a Si dangling bond (backed by three Si) near the interface of HfO2 on Si(001), 0.7 Å into the Si from interface 2, the lower (001) face of Si against HfO2, total charge +1, reaction: Si-H → bare Si + H in a nearby bond | r2SCAN (remark: one path at one site in one model; a carrier stays in the bands, so the reacting atoms have another charge; the same calculation in HSE06 missed its lab check) | forward barrier: 1.86 eV